First-principles data

At the HSE06 hybrid DFT level, tungsten-site rhenium in δ-tungsten mononitride (space group P-6m2, hexagonal) (1 out of 18) shows an electronic density of states near the Fermi level (within about 0.4 eV) of 0.334 states/eV per atom.

According to HSE06 hybrid DFT, famatinite (Cu3S4Sb) has an electronic density of states near the Fermi level (within about 0.4 eV) of 0.039 states/eV per atom.